Calculated properties

WReSTe₃ [P3m1] was studied in optB88-vdW, where its density of electronic states g(E) within roughly 0.2 eV on either side of the Fermi level equals 0.411 states/eV per atom.

In2GaS3 [Immm] (-0.75% biaxial strain in the (001) plane) was studied in DFT-PBEsol, where its density of electronic states g(E) within roughly 0.2 eV on either side of the Fermi level equals 0.329 states/eV per atom.

Within DFT-PBEsol, NiRu [P4/mmm] (on the lattice of NiFe) is found to have a density of electronic states g(E) within roughly 0.2 eV on either side of the Fermi level of 1.166 states/eV per atom, a VRH shear modulus G of 187.2 GPa, a Hill-averaged Young's modulus of 493.3 GPa, a C11 of 683.7 GPa, a C12 of 325.8 GPa and a C13 of 370.8 GPa.

Within DFT-r2SCAN, Nb3WC2 [Cm] (-0.5% uniaxial strain along [001]) is found to have a density of electronic states g(E) within roughly 0.2 eV on either side of the Fermi level of 0.397 states/eV per atom, a strain energy of 0.435 meV per atom and a longitudinal stress in uniaxial tension (+) or compression (−) of -1.930 GPa.